Crystal	Space group	System	Functional	Remark	Result
Sc-doped wurtzite AlN with Sc on 33.3% of cation sites	-	+2% biaxially strained (0001) film, disorder represented by a single Al32Sc16N48 SQS, concerted polarization flip through the flat-layered hexagonal structure	r2SCAN+rVV10	not checked against measurements	switching barrier 112.3 meV per formula unit; energy of the reversed state relative to the start, with the dopants left in place 1.3 meV per formula unit
tetragonal germanium dioxide	-	V(Ge), charge -2, spin 1, about Ci symmetry, nucleus: Ge with 6 O at 1.74 to 1.96 Å, 1.9 Å from the atom with the most spin, mean of 2 alike	HSE06	-	quadrupole coupling eQVzz/h of ⁷³Ge 35.8 MHz; field-gradient asymmetry η 0.30; net spin on the atom (in its Voronoi cell) -0.007 electrons; net s spin on the atom (in its PAW sphere) -0.004 electrons; net p spin on the atom (in its PAW sphere) -0.008 electrons; net d spin on the atom (in its PAW sphere) -0.001 electrons
tantalum carbide (TaC)	Fm-3m, no. 225	titanium impurity atoms dissolved, chemical potentials bounded by the elemental phases or spontaneous vacancy formation, competing compounds not considered	RPBE on r2SCAN geometries	the same calculation in r2SCAN missed its lab check	equilibrium activation energy of diffusion by Ta vacancies, from its most stable site (Ta-rich) 7.79 eV; equilibrium activation energy of diffusion by Ta vacancies, from its most stable site (C-rich) 7.37 eV
Si0.5Ge0.5(100)-(2×1):H (1 H per dimer atom)	-	reaction Ge-H* + SiHCl3 → Ge-Cl* + SiH2Cl2, 1.22 nm² periodic slab, gas held at 10 Pa	transition-state theory on r2SCAN+rVV10	this method missed its lab check on sticking probabilities; one random arrangement of the alloy	Arrhenius activation energy of the reaction from the adsorbed state (250 °C) 1.41 eV; log10 of the prefactor of the reaction from the adsorbed state in s⁻¹ (250 °C) 12.3; log10 of the rate constant of the reaction from the adsorbed state in s⁻¹ (250 °C) -1.3; log10 of the reverse rate constant in s⁻¹ (250 °C) 0.8; log10 of the reaction probability per collision (250 °C) -15.2
decomposition of adsorbed Si(CH3)3(OH) to adsorbed Si(CH3)3 and adsorbed OH on the Ru(0001) surface	-	-	rev-vdW-DF2	this method missed its lab check	activation barrier from the adsorbed reactant 1.08 eV; energy of the transition state relative to the gas-phase reactant 0.18 eV
wurtzite GaN alloyed with Ca and Hf at 16.7% and 16.7% of the cation sites, respectively	-	σ = 0, monodomain, single SQS configuration, Ga32Ca8Hf8N48	LDA	the same calculation in r2SCAN+rVV10 missed its lab check	piezoelectric constant d33 12.6 pm/V; piezoelectric constant d31 -5.5 pm/V; piezoelectric constant d15 -4.9 pm/V; piezoelectric constant d33,f of a clamped film (along c) 6.80 pm/V
single Mo adatom on Cu(100) with Zr in a quarter of its top layer	-	-	RPBE	not checked against measurements; the adatom is metastable, as it's lower once it enters or rearranges the surface; functionals disagree on its spin; the added element's arrangement is assumed	hopping diffusion barrier in the easiest direction 0.225 eV; barrier for exchange with a surface atom 0.007 eV
[Y(OH)3(H2O)4] in water	-	capped octahedral, singlet	B3LYP-D4/C-PCM with no outer waters	-	shortest bond length from Y to hydroxide 2.193 Å; longest bond length from Y to hydroxide 2.251 Å; shortest bond length from Y to water 2.476 Å; longest bond length from Y to water 2.614 Å
the gas-phase dissociation Rh(acac)(C4H6)⁻ → Rh(C4H6) + acac⁻	-	acac: acetylacetonato, ligand: butadiene	ωB97M-V//ωB97X-D3(BJ)	not checked against measurements	dissociation energy at 0 K 1.81 eV
MFM capacitor at V = 0 (film: Pca21 Hf0.5Zr0.5O2 (001), both electrodes: W (110))	-	8 cation planes thick, ordered alloy, bcc W strained to fit the film, abrupt single-domain model, polarization counted from cubic fluorite, with 1 O added for each outermost cation at its top interface, polarized toward the top interface	PBEsol on r2SCAN+rVV10 geometries	not checked against measurements; includes any change in the interface's reconstruction	energy change from the stoichiometric interface (relative to O2 at 0 K, uncorrected) -3.84 eV per O added
O vacancy in the vicinity of the a-SiO2/a-Al2O3 interface	-	0.5 Å into a-Al2O3 from interface 2, 3 Al neighbors, E_F = E_VBM(a-Al2O3), O2 molecule reference	r2SCAN	one site in one model; not checked against measurements	formation energy (charge 0) 5.98 eV
A-lanthanum oxide	-	Ge(La)–V(O) center, energetically preferred configuration in each charge state	HSE06	not checked against measurements	slope of the formation energy with tensile biaxial strain in the (001) plane (charge +3, Fermi level at the valence band top) 193 meV/%; slope of the formation energy with tensile strain under uniaxial stress along [100] (charge +3, Fermi level at the valence band top, minimum over orientations) -42 meV/%; slope of the formation energy with tensile strain under uniaxial stress along [100] (charge +3, Fermi level at the valence band top, maximum over orientations) 77 meV/%
V_O in low-density a-InGaZnO4 (5.24 g/cm³)	-	Fermi level at the conduction band edge, relative to ½O2	DD-PBE0	a learned potential made the glass; not checked against measurements	standard deviation over samples of the formation energy at the most stable site (charge +2) 0.32 eV; standard deviation over samples of the formation energy at the most stable site (charge 0) 0.19 eV
free-standing 2H-WS2 monolayer containing Mo_W beside V_S	-	-	r2SCAN+rVV10	a lower bound, as the guest's own compounds aren't counted; not checked against measurements	formation energy when neutral (W-rich, with Mo from bcc Mo) 1.57 eV; formation energy when neutral (S-rich, with Mo from bcc Mo) 0.29 eV
polar orthorhombic (Pca21) ZrO2 with Al on 6.25% of the cation sites and compensating vacancies on 1.56% of the O sites	-	(001) thin film under +1% epitaxial strain, equal biaxial, one Zr30Al2O63 SQS supercell, single-domain, Cartesian 1 along the longest lattice vector of the polar cell, 3 along +P with fluorite as the zero of polarization	r2SCAN	not checked against measurements; the polar phase is strongly distorted	elastic constant C44 67 GPa; elastic constant C55 40 GPa; elastic constant C66 75 GPa
amorphous In-Ga mixed oxide with a molar In-to-Ga ratio of 3:1	-	In atom (neighbours O at 2.07, 2.14, 2.20, 2.21 and 2.27 Å; H at 1.83 Å; nearest metal In at 3.04 Å; 1.83 Å from the defect) at an O vacancy holding two H (charge 0; as two H on metals; the missing O was bonded to 3 In; nearest metals In at 1.9 Å, In at 2.1 Å, In at 2.1 Å, In at 3.7 Å and In at 3.7 Å)	LAK ΔSCF on r2SCAN geometries	not checked against measurements; a learned potential made the glass	core-level In 3d binding-energy shift (relative to its element's mean in the defect-free film) -0.39 eV
C14 Laves phase Ru2Zr	-	r2SCAN-relaxed structure	PBEsol	-	mean Fermi velocity 2.38 ×10⁵ m/s
freestanding ZrO2 membrane with (001) faces and 3 cation layers, derived from the polar oIII polymorph (Pca2_1)	-	c-axis polarization, 27 Å² cell, 2 H2O added to each surface, 1 H⁺ relocated from the positively poled to the negatively poled surface	r2SCAN+rVV10	not checked against measurements; sensitive to the arrangement of H; the k-mesh can miss a band edge	ionisation energy (polarization's positive face) 6.07 eV; ionisation energy (polarization's negative face) 5.74 eV; electron affinity (polarization's positive face) 1.63 eV; electron affinity (polarization's negative face) 1.30 eV; calculated band gap (counting any surface states) 4.43 eV
neutral aqueous hydrolysis of SiH2(SiH3)-H (a molecular model of silicon) at the Si–H bond	-	direct pathway with no adduct intermediate, in pure water, 3 extra water molecules treated explicitly	PBE0-D3(BJ)/SMD//B3LYP-D4	this method missed its lab check; the change with temperature is unreliable	log10 of the Eyring rate per bond in s⁻¹ (80 °C, in pure water) -6.1; log10 of the Eyring rate per bond in s⁻¹ (160 °C, in pure water) -4.2
aqueous cleavage of the Ti-N bond of Ti(OH)3-NHTi(OH)3 (a cluster model of the oxidised surface of a nitride of Ti) by HO2⁻ (keeping its O-O bond)	-	explicit solvation by 3 further H2O, 1 mol dm⁻³ etchant, mechanism in which the metal first coordinates the new ligand	ωB97M-V/C-PCM//B3LYP-D4	this method missed its lab check; includes the metal's uptake of water; the metal may hold too few waters; forms with a further bridge, which can be much lower, were left out	Gibbs energy of the product complex relative to the separated reactants (25 °C) -148.0 kJ/mol
hexagonal wurtzite Al0.83Sc0.17N with compensating cation and N vacancies at sublattice site fractions of 4.17% and 4.17% respectively	-	stress-free, Al38Sc8N46 SQS supercell, one configuration	LDA	the same calculation in r2SCAN+rVV10 missed its lab check	electromechanical coupling kt² 19.8 %
gas-phase ligand exchange Hf(N(CH3)2)4 + AlH3 → HfH(N(CH3)2)3 + AlH2(N(CH3)2)	-	-	PBE0-D3(BJ)//ωB97X-D3(BJ)	not checked against measurements	reaction enthalpy at 298 K -3.6 kJ/mol
TiSi2	Fddd	dissolved Pt, rich limits set by the pure elements or spontaneous vacancies, ignoring other compounds	optB86b-vdW on r2SCAN geometries	the same calculation in r2SCAN missed its lab check; this route is in doubt	equilibrium activation energy of diffusion by Si vacancies, from its most stable site (Ti-rich) 1.94 eV; equilibrium activation energy of diffusion by Si vacancies, from its most stable site (Si-rich) 3.86 eV
amorphous InGaZnO_x (In/Ga/Zn molar ratio 1/1/4)	-	O atom (bonded to 4 Zn; 3.95 Å from the defect) at an O vacancy (charge +2; the missing O was bonded to 1 In and 3 Zn; nearest metals In at 2.0 Å, Zn at 2.4 Å, Zn at 2.4 Å, Zn at 2.5 Å and Zn at 3.1 Å)	r2SCAN	not checked against measurements; a learned potential made the glass; without the cell's charged background, about 0.2 eV higher per unit of positive charge; with the core hole its sign may differ	initial-state O 1s binding-energy shift (relative to its element's mean in the defect-free film) -0.40 eV; initial-state O 1s binding-energy shift (relative to the same atom without the defect) -0.10 eV